DFT results

HISS run on V_O near the SiO2/Si(110) interface, depth 5.1 Å from interface 1 into amorphous SiO2, site bonded to 2 Si, E_F at VBM(Si), relative to gas-phase O2 molecules (remark: one site in one model; not checked against measurements) finished: E_form(q = 0) = 5.88 eV
RPBE//rev-vdW-DF2 run on CH3N(CH3)CH2CHN(CH3)CH3 adsorbed on Al-terminated NiAl(100) (remark: the same calculation in rev-vdW-DF2 missed its lab check) finished: ΔE_f (vs. CH4(g), NH3(g), H2(g)) = 6.90 eV
rev-vdW-DF2 run on SiHI2/Si-terminated NbSi2(10-12) with an F precoverage of 16.3 nm⁻², surface cell area 1.53 nm² (remark: this method missed its lab check on clean surfaces; the surface itself rearranges; the layer rearranges into a lower form than its reference; the layer has a lower arrangement that the search missed; may include a further rebuilding of the surface) finished: ΔE_f (vs. HI(g), SiH4(g), H2(g)) = -2.30 eV
hybrid DFT (HSE06) run on an Al vacancy near the interface of SiO2 on the polar faces of Al0.25Ga0.75N, 0.6 Å into the Al0.25Ga0.75N from interface 1, the metal face, (0001), of Al0.25Ga0.75N against SiO2, at a site bonded to 3 N + 1 O, Fermi level at the VBM of Al0.25Ga0.75N, against fcc Al (remark: one site in one model; the defect moves or rebonds away from this site; includes a wider rearrangement of the stack; a hybrid's energy for a metal is a doubtful reference; not checked against measurements) finished: E_form(q = +4) = 2.97 eV
rev-vdW-DF2 run on atomic Al adsorbed on Al/Co-terminated CoAl(110) precovered with 7.7 Al(CH3) per nm², surface cell area 0.91 nm² (remark: this method missed its lab check on clean surfaces) finished: formation energy relative to Al(s) = 0.21 eV, adsorption energy relative to that on the clean surface (positive = destabilized) = 0.78 eV
hybrid DFT (HSE06) run on chlorine incorporated in place of oxygen in an amorphous Ga-Zn-O network (Ga-to-Zn ratio of 1 to 1), site: O, original coordination: 2 Ga (1.86, 1.87 Å) + 1 Zn (1.93 Å), Fermi level: CBM, reference states: ½Cl2 and ½O2 (remark: a learned potential made the glass; not checked against measurements; one site in one model) finished: E_form, charge state +1 = 1.89 eV
DFT (r2SCAN) run on V_As near the HfO2/GaAs(001) interface (Ga-terminated GaAs), 4.7 Å into the GaAs from interface 1, the upper cation-terminated (001) face of GaAs against HfO2, at a site bonded to 4 Ga, Fermi level at the VBM of GaAs, against grey As (remark: one site in one model; not converged with the cell's size; not checked against measurements) finished: E_form(q = -1) = 4.11 eV
RPBE//rev-vdW-DF2 run on cyclic surface species cyclo[C(CHCH)CHCHCHCH] on the mixed aluminum/ruthenium-terminated RuAl(110) face (remark: the same calculation in rev-vdW-DF2 missed its lab check) finished: ΔE_f [CH4(g)/H2(g) reference] = 8.51 eV
r²SCAN+rVV10//rev-vdW-DF2 run on SiBrCl2 adsorbed on Si-terminated HfSi(210) (axes b < c < a) (remark: the same calculation in rev-vdW-DF2 missed its lab check; some starts fell apart, so it may be short-lived) finished: formation energy ΔE_f with respect to gaseous HCl, SiH4, HBr and H2 = -4.41 eV
rev-vdW-DF2 run on cyclo[C(CH)CCHCHCH] adsorbed on Si-terminated PtSi(011) (axes b < a < c) precovered with 15.8 Si per nm², surface cell area 1.58 nm² (remark: this method missed its lab check on clean surfaces; the surface itself rearranges; the search may have missed a lower arrangement of the layer) finished: ΔE_f [CH4(g)/H2(g) reference] = 6.83 eV, adsorption energy relative to that on the clean surface (positive = destabilized) = 0.17 eV
HISS run on an O vacancy in amorphous Ga-Sn oxide (Ga:Sn = 1:1), mean over sites, Fermi level at the conduction band minimum, against ½O2 (remark: a learned potential made the glass; not checked against measurements) finished: E_form, charge state +2 = 4.05 eV
rev-vdW-DF2 run on atomic Si adsorbed on Si-terminated TaSi2(10-12) precovered with 7.9 Si per nm², surface cell area 1.53 nm² (remark: this method missed its lab check on clean surfaces) finished: ΔE_f [SiH4(g)/H2(g) reference] = 0.01 eV, adsorption energy relative to that on the clean surface (positive = destabilized) = 0.35 eV
HISS run on substitutional Ga on the Si site near the interface of Si3N4 on the polar faces of GaN, 5.6 Å into the amorphous Si3N4 from interface 1, the Ga face, (0001), of GaN against Si3N4, at a site bonded to 4 N, Fermi level at the VBM of GaN, against α-Ga and Si (remark: one site in one model; includes a wider rearrangement of the stack; its depth differs with its charge; a hybrid's energy for a metal is a doubtful reference; not checked against measurements) finished: E_form(q = +1) = -0.26 eV
HISS run on nitrogen incorporated in place of oxygen in an amorphous Ga-Zn-O network (Ga-to-Zn ratio of 2 to 1), taking the place of an O originally bonded to Ga 1.94 Å, Zn 1.97 Å, Zn 1.98 Å, Ga 2.13 Å, μ_e at the conduction band minimum, reservoirs ½N2 and ½O2 (remark: a learned potential made the glass; not checked against measurements, and a related check on crystals missed; one site in one model; includes a lasting rearrangement of the glass) finished: E_form, charge state +1 = 6.80 eV
r²SCAN+rVV10 run on V_W near the a-HfO2/1L-WSe2 interface, 3.2 Å into the monolayer WSe2 from interface 1, at a site bonded to 6 Se, Fermi level at the VBM of monolayer WSe2, against bcc W (remark: one site in one model; not checked against measurements) finished: E_form(q = -1) = 5.36 eV
r²SCAN+rVV10//rev-vdW-DF2 run on CH3CH(CH2)O* on Si/Ti-terminated Ti5Si3(0001) (remark: the same calculation in rev-vdW-DF2 missed its lab check; run without spin, with rev-vdW-DF2's change with spin added; the program warned about an electronic state; some starts fell apart, so it may be short-lived) finished: ΔE_f (vs. CH4(g), H2O(g), H2(g)) = 0.18 eV
rev-vdW-DF2 run on CHOH adsorbed on Rh(111) precovered with 1.3 hfac per nm², 1.57 nm² cell, hfac: hexafluoroacetylacetonate (remark: this method missed its lab check on clean surfaces) finished: ΔE_f (vs. CH4(g), H2O(g), H2(g)) = 0.98 eV
DD-PBE0 run on a-Sn-Zn-O (Sn:Zn = 2:1) containing an H_i defect, averaged over sites, E_F = CBM, ½H2 reference (remark: a learned potential made the glass; not checked against measurements) finished: E_form, charge state +1 = -0.62 eV, formation energy in charge state -1 (hydride configurations only for charge -1) = 1.12 eV
rev-vdW-DF2 run on atomic B adsorbed on Ru(0001) precovered with 23.6 B per nm², 1.02 nm² cell (remark: this method missed its lab check on clean surfaces; the surface itself rearranges; the layer has a lower arrangement that the search missed; the search may have missed a lower arrangement of the layer) finished: ΔE_f [BH3(g)/H2(g) reference] = -0.89 eV, adsorption energy relative to that on the clean surface (positive = destabilized) = 0.30 eV
DFT (r2SCAN) run on vacant Si site near the interface of SiO2 on 4H-SiC(1-100), 0.2 Å into the 4H-SiC from interface 2, at a site bonded to 3 C + 1 O, Fermi level at the VBM of 4H-SiC, against Si (remark: one site in one model; a broken-symmetry spin state; not checked against measurements) finished: E_form(q = -1) = 9.56 eV
RPBE//rev-vdW-DF2 run on SiBr2N(CH3)2 adsorbate on a Mo/Si-terminated (110) slab of tetragonal MoSi2 (remark: the same calculation in rev-vdW-DF2 missed its lab check; some starts fell apart, so it may be short-lived) finished: E_f vs. CH4(g), NH3(g), SiH4(g), HBr(g) and H2(g) = 0.14 eV
RPBE//rev-vdW-DF2 run on cyclo[C(CH3)CH2CH2CHCH] adsorbed on Al-terminated D0₂₃-ZrAl3(110) (remark: the same calculation in rev-vdW-DF2 missed its lab check) finished: ΔE_f [CH4(g)/H2(g) reference] = 6.35 eV
r²SCAN+rVV10//rev-vdW-DF2 run on SiH3SiHSiH3 adsorbed on Ru/Si-terminated CsCl-type RuSi(110) precovered with 2.1 tmm per nm², 0.97 nm² cell, tmm: trimethylenemethane (remark: the same calculation in rev-vdW-DF2 missed its lab check on clean surfaces; the surface itself rearranges; a bond is so stretched that an adsorbate may be little more than its pieces; the layer rearranges into a higher form than its reference, and a lower one may exist) finished: ΔE_f [SiH4(g)/H2(g) reference] = -2.87 eV
optB88-vdW//rev-vdW-DF2 run on adsorbed cyclo-CCCH2CHCCCHCH on the (100) surface of iridium (remark: the same calculation in rev-vdW-DF2 missed its lab check) finished: ΔE_f [CH4(g)/H2(g) reference] = 7.67 eV